Zr$_{2}$ZnIn$_{3}$ (space group Cmmm, orthorhombic) / r²SCAN / G-modulus 56 GPa / Young's modulus E 141 GPa
scheelite-type barium molybdate(VI) (space group I4$_{1}$/a, tetragonal), (001)-oriented surface / r2SCAN+rVV10 / CBM depth below vacuum (semi-local functional) 2.87 eV / ionization energy (IE) calculated with a semilocal XC functional 7.29 eV
Sr3ZnTa2O9 (space group P-3m1) / r²SCAN / mean atomic volume 12.9 A^3/atom
SrSn$_{2}$O$_{3}$ (space group Pcca, orthorhombic) / G0W0 from r2SCAN, before the exciton / theoretical QP gap E$_{g}$ (G₀W₀, no e–h interaction) 3.72 eV
Zn$_{2}$GaO$_{2}$N (space group Cmc2$_{1}$, orthorhombic), Co interstitial / the study of a defect in HSE06 (with r2SCAN's lattice and size correction) / HSE06 depth of the defect's deepest level from the nearer band edge 0.73 eV
Y$_{2}$Cu$_{5}$Al$_{5}$ (space group Pmmm, orthorhombic) / r²SCAN / incompressibility 111 GPa
Co$_{5}$Ir$_{3}$(221) surface (space group C2/c, monoclinic) / r²SCAN / specific surface energy 2.34 J/m2
mullite-type Al$_{5}$O$_{6}$(BO$_{3}$) / HSE06 / theoretical bandgap energy 6.81 eV
MgZn$_{2}$As$_{2}$(10$\bar{1}$1) surface (space group P$\bar{3}$m1, trigonal) / HSE06, as a correction to r2SCAN+rVV10 / ionization energy (HSE06) 4.20 eV / EA (HSE06, most stable surface) 3.44 eV
Cu17Sn2 (space group R-3m), (21-31) surface / r²SCAN / specific surface energy 1.30 J/m2
CaZn$_{2}$N$_{2}$ (space group P$\bar{3}$m1, trigonal) / derived from a search for surface states (r2SCAN) (remark: may differ on a face or cut of like energy) / surface-to-bulk band gap ratio (semilocal DFT) 95 %
Tl$_{2}$P$_{2}$S$_{6}$ (space group Immm, orthorhombic) / r²SCAN / mass density 4.31 g cm⁻³ / ΔE vs. competing phases -38 meV per atom / atomization energy per atom 3.27 eV per atom